Compound & Symmetry & Case & Functional & Remark & Result \\
\hline
extra H atom at an interstitial site near the amorphous La$_{2}$O$_{3}$/amorphous SiO$_{2}$ interface & - & 3.5 Å into the amorphous SiO2 from interface 2, bonded to 1 O at charge +1, bonded to 1 Si at charge -1, Fermi level at the VBM of amorphous La2O3, against H2 molecules & HISS & one site in one model; not converged with the cell's size; its depth differs with its charge; not checked against measurements & E$_{form}$(q = +1) -3.44 eV; E$_{form}$(q = -1) 3.86 eV \\
monoclinic ZrO$_{2}$ & P2$_{1}$/c, No. 14 & Si–vacancy complex (Si$_{Zr}$–V$_{O}$), charge +1, spin 1/2, on the O site with 3 Zr at a mean 2.09 Å, about C1 symmetry, nucleus: O with 3 Zr at 2.05 to 2.13 Å, 3.49 Å from the atom with the most spin & hybrid DFT (HSE06) & this charge is never the stable one & smallest-magnitude principal value of the ¹⁷O hyperfine tensor -5.60 MHz; intermediate-magnitude principal value of the ¹⁷O hyperfine tensor -5.81 MHz; ¹⁷O A-tensor eigenvalue of largest magnitude -16.4 MHz; core correction A$_{1c}$ to the ¹⁷O Fermi-contact hyperfine coupling 2.30 MHz \\
bare cubic TaN(100), distorted & - & O atom (in OS; bonded to S, and to Ta of the surface) of reacted SOCl2 (split into OS (on Ta) and 2 × Cl (on Ta)), coverage 0.65 per nm² & r2SCAN on r2SCAN+rVV10 geometries & the thin slab distorts; the surface is metastable, as it has a lower form; other products may be lower & net Bader charge of the oxygen atom in the ground state -1.09 e; net Bader charge of the core-ionized oxygen atom, core-hole charge included -0.71 e; extra electrons in the adsorbate's Bader volumes with the core hole relative to the ground state (overestimate of charge transfer) 0.75 \\
Sb on Se's site in free-standing monolayer GaSe & - & - & r2SCAN+rVV10 & such values missed their lab check & (0/+1) level relative to the valence band maximum 0.01 eV; donor ionization energy (0/+1) 2.58 eV; position of the +1/0 defect transition level relative to E$_{vac}$ -6.07 eV; acceptor ionization energy (-1/0) 0.89 eV; (-1/0) level's depth below the conduction band minimum 1.70 eV; position of the 0/-1 defect transition level relative to E$_{vac}$ -5.19 eV \\
Mo & Im$\bar{3}$m, No. 229 & randomly distributed Zr_Mo substitutional defects, 6.0 per 100 lattice sites & r2SCAN on PBEsol geometries & - & density of states at the Fermi level 0.51 states/(eV atom) \\
(101) surface of α-cristobalite SiO$_{2}$ with 4.9 Q³ silanols/nm² & - & band of the rock of CH3 bonded to Hf (the higher in wavenumber of 2 such; one mode per cell) at the reacting site after the step O-H* + Hf(MeCp)2Me(OMe) → O-Hf(MeCp)2Me* + MeOH, 1.6 nm² cell & r2SCAN+rVV10 & such values missed their lab check in r2SCAN+rVV10; the product may have lower forms & harmonic frequency 761 cm-1; harmonic band position after H → D exchange 570 cm-1 \\
GaN & P63mc & recoiling N atom, wurtzite structure, bonded to 4 Ga, 192-atom cell at 0 K, kicked about 3° off the line of one of its bonds, away from that neighbour, 68° from pointing at a bonded neighbour, 107° from the c axis, on a line that passes 1.4 Å from the N atom 4.3 Å ahead, one trajectory after a recoil of 17.2 eV & r2SCAN molecular dynamics & - & PKA displacement magnitude Δr(t = 26.07 fs) 2.88 Å; PKA displacement magnitude Δr(t = 39.26 fs) 3.62 Å; PKA displacement magnitude Δr(t = 58.87 fs) 4.43 Å; PKA displacement magnitude Δr(t = 86.38 fs) 4.64 Å; PKA displacement magnitude Δr(t = 132.28 fs) 4.71 Å; PKA displacement magnitude Δr(t = 196.45 fs) 4.51 Å \\
adatom–rest-atom Si(111)(2×2) dosed from the pristine state to 7.8 adsorbed HBr per nm² & - & 1.53 nm² cell & r2SCAN+rVV10 & a rebuilt layer, which a real surface needn't reach & mean QTAIM (Bader) atomic charge in the starting surface, surface Si subsequently bonded to 1 added H 0.09 e; mean Si–Si back-bond length before modification, for back bonds that stay intact, surface Si bonded to 1 of the added H 2.386 Å; mean bond distance from surface Si carrying 1 added H to its back-bonded Si neighbors, intact bonds, after modification 2.348 Å \\
amorphous Ga-Zn-O with Ga:Zn = 1:2 & - & O atom (bonded to 1 Ga and 3 Zn; 3.29 Å from the defect) at interstitial H (charge -1; as H on metal; nearest metals Zn at 1.7 Å, Zn at 1.8 Å, Zn at 2.7 Å, Zn at 3.0 Å and Zn at 3.3 Å) & DFT (r2SCAN) & not checked against measurements; a learned potential made the glass; usually not the lowest form at this charge; includes a lasting rearrangement of the glass; without the cell's charged background, about 0.2 eV higher per unit of positive charge; with the core hole its sign may differ & O 1s BE shift (initial state only) vs. mean O BE of the defect-free film -0.22 eV; O 1s binding energy shift in the initial-state approximation, relative to the same atom without the defect 0.14 eV \\
one additional H atom incorporated in an amorphous Ta$_{75}$Si$_{25}$ matrix & - & in one cell, at the highest saddle of the easiest endless path, with nearby atoms Ta 1.85, Ta 1.89, Ta 1.91 Å away, without zero-point energy & PBEsol on rescaled r2SCAN geometries & the same calculation in r2SCAN missed its lab check on diffusion barriers; for H in metallic glasses such barriers are mostly above the measured ones; a learned potential made the glass & activation energy for permeation per atom relative to H$_{2}$ gas -0.05 eV; diffusion energy barrier 0.50 eV \\
Al$_{3}$Hf & I4/mmm, No. 139 & isolated 0.94 nm thick (112) slab, D022 structure, 4 atomic layers, 300 K, current along [11-1] & RPBE on rescaled r2SCAN geometries & not checked against measurements & ballistic electrical conductance per unit width with a rigid -0.2 eV shift of the Fermi level 4.50 G₀/nm; ballistic electrical conductance per unit width with a rigid -0.1 eV shift of the Fermi level 5.82 G₀/nm; ballistic electrical conductance per unit width with a rigid +0.1 eV shift of the Fermi level 4.36 G₀/nm; ballistic electrical conductance per unit width with a rigid +0.2 eV shift of the Fermi level 4.07 G₀/nm \\
amorphous In-Zn-O with In:Zn = 2:1 & - & O atom (bonded to 2 In and 2 Zn; 3.70 Å from the defect) at an O vacancy holding one H (charge -1; as H on metal; the missing O was bonded to 3 In; nearest metals In at 1.7 Å, In at 2.3 Å, In at 2.5 Å, In at 3.0 Å and In at 3.0 Å) & LAK on r2SCAN geometries & such values missed their lab check; a learned potential made the glass; the structure isn't a minimum in HSE06; it may ionize in a larger cell; metals trap two of the electrons, and in HSE06 such forms are almost never as stable as charge +1 & oxygen-17 quadrupolar coupling C_Q 2.14 MHz \\
the second transition state in the aqueous cleavage of the Ge-O bond of Ge(OH)3-OSiH3 (a cluster model of SiGe's oxide) by acid hydrolysis with H3O⁺ & - & no further explicit waters, etchant at 1 mol/L, associative path; at this point: Ge-O breaks & ωB97M-V/SMD//B3LYP-D4 & the vibrations don't confirm a saddle & IAO charge on the central Ge atom 1.84 e; IAO atomic charge on the departing O atom -0.88 e \\
Si on Hf's site near the interface of HfO2 on Si(001) & - & 6.2 Å into the amorphous HfO2 from interface 1, the upper (001) face of Si against HfO2, at a site bonded to 6 O & DFT (r2SCAN) & one site in one model; shallow levels aren't counted & thermodynamically stable charge state across the entire band gap of Si 0.00 e \\
a-InGaZnO$_{4}$ surface at a coverage of 6.9 OH/nm² & - & band of the O-H stretch of weakly hydrogen-bonded OH bonded to Ga (one mode per cell) at the reacting site before the step O-H* + Si2Cl6 → O-Si(SiCl3)Cl2* + HCl (SiCl3 = trichlorosilyl), 1.2 nm² cell & r2SCAN+rVV10 & one small patch, and a learned potential made the glass & mean bond distance of the stretching bonds 0.969 Å; bond-parallel Cartesian force constant k$_{∥}$ between the two bonded atoms 47.1 eV/Å²; hydrogen-to-oxygen distance in the hydrogen bond 2.21 Å \\
ZnS & F-43m & Cl on S's site at the Zn core of the 30° Shockley partial, Burgers vector 1/6⟨112⟩, line along ⟨110⟩, glide plane (111), core structure: glide set, unreconstructed, one defect per 15.2 Å of line & DFT (r2SCAN) & - & shortest bond length of Cl at the dislocation core in the +1 charge state 2.41 Å; Löwdin Q(Cl), core site, charge state +1 -0.64 e; separation between the most favourable binding site and the centre of the dislocation core in charge state +1 5.2 Å; excess Voronoi cell volume in the defect-free core at its preferred segregation site (charge state +1) 0.0 % \\
a-In–Ga–Zn–O with cation ratio In:Ga:Zn = 2:1:3 & - & O atom (bonded to 3 In and 1 Zn; 2.67 Å from the defect) at an O vacancy holding two H (charge +2; as one H on metal and a hydroxyl; the missing O was bonded to 3 In and 1 Zn; nearest metals In at 2.1 Å, In at 2.1 Å, Zn at 2.5 Å, In at 2.6 Å and Zn at 3.2 Å) & HSE06 on r2SCAN geometries & such values missed their lab check; a learned potential made the glass; the sign means little, as η is near 1 & oxygen-17 quadrupolar coupling C_Q 2.98 MHz \\
a-In–Ga–Zn–O with cation ratio In:Ga:Zn = 3:1:1 & - & O atom (bonded to 3 In and 1 Zn; 3.51 Å from the defect) at interstitial H (charge -1; as H on metal; nearest metals Ga at 1.8 Å, In at 1.9 Å, Zn at 3.0 Å, In at 3.4 Å and In at 3.4 Å) & DFT (r2SCAN) & such values missed their lab check; a learned potential made the glass; usually not the lowest form at this charge & oxygen-17 quadrupolar coupling C_Q 2.13 MHz; quadrupole asymmetry parameter η 0.60 \\
the aqueous equilibrium [Au(C3H4N2)(H2O)]⁺ + C3H4N2 ⇌ [Au(C3H4N2)2]⁺ + H2O & - & ligand, in any protonation state: pyrazole & PBE0-D3(BJ)/SMD//B3LYP-D4 with 12 explicit outer waters & the same calculation in ωB97M-V/SMD missed its lab check; the method's mean absolute error on like measurements is 3.3 log units & decadic logarithm of the complexation constant at 25 °C 8.1 \\
reactant complex (RC) for the ligand-exchange reaction WH$_{3}$(O)F + BH$_{3}$ → WH$_{4}$(O) + BH$_{2}$F in the gas phase & - & singlet & PW6B95-D3(BJ)//ωB97X-D3(BJ) (ωB97X-V for some structures) & not checked against measurements & enthalpy change from the free reactants at 298 K -132.4 kJ mol⁻¹ \\
bare monoclinic WO3(001) & - & ordered monolayer of the carboxylic acid C7HF5O2 (R-COOH → RCOO* + H*, R = pentafluorophenyl, H* on a surface anion) & r2SCAN+rVV10 on rev-vdW-DF2 geometries & not checked against measurements; a small difference, which magnifies errors; at one density or more, protons moved, so the layer isn't quite the equation's product & grafting energy per additional molecule between grafting densities of 1.84 and 3.69 nm⁻² (negative = favourable) -1.6 eV \\
4H-SiC & - & Ag substitutional on Si, 4H polytype, charge -2, spin 1/2, on the hexagonal site of Si, about C1 symmetry, nucleus: Si with 4 C at 1.83 to 1.90 Å, 4.94 Å from the atom with the most spin & hybrid DFT (HSE06) & rough, as it's sensitive to the k-mesh; the isotropic part lacks core polarization & ²⁹Si Fermi contact term 17.4 MHz; ²⁹Si anisotropic HFCC A$_{aniso}$ (A∥ = A$_{iso}$ + 2A_aniso) -0.82 MHz \\
α-Al$_{2}$O$_{3}$ & R$\bar{3}$c, No. 167 & Cl–Si complex (Cl$_{O}$–Si$_{Al}$), charge +1, spin 1/2, about C1 symmetry, nucleus: O with 1 Si at 1.68 Å and 3 Al at 1.88 to 2.12 Å, 1.68 Å from the atom with the most spin & hybrid DFT (HSE06) & this charge is never the stable one & smallest-magnitude principal value of the ¹⁷O hyperfine tensor -85.2 MHz; intermediate-magnitude principal value of the ¹⁷O hyperfine tensor -86.0 MHz; ¹⁷O A-tensor eigenvalue of largest magnitude -111 MHz; core correction A$_{1c}$ to the ¹⁷O Fermi-contact hyperfine coupling 4.95 MHz \\
titanium-containing Σ = 3 (112)[1$\bar{1}$0] symmetrical tilt boundary in face-centred cubic Rh & - & substituting for Rh, 2.83 solute atoms per nm² & DFT (r2SCAN) & - & shortest Ti–Rh interatomic distance 2.60 Å; Bader charge of the Ti solute 1.56 e; GB expansion along the plane normal, referenced to the clean GB 0.02 Å \\